Computed values

r²SCAN gives tetragonal palladium monoselenide (space group P42/m, #84) an average screening-induced shift of the palladium 3d5/2 level of 0.98 eV. r²SCAN gives trigonal intermetallic Sc3Pd2Bi3 (space group P3m1, #156) (element: Pd) an average screening-induced shift of the palladium 3d5/2 level of 0.95 eV. r²SCAN gives tetragonal intermetallic PdPtBe (space group P4/mmm, #123) (element: Pd) an average screening-induced shift of the palladium 3d5/2 level of 0.44 eV.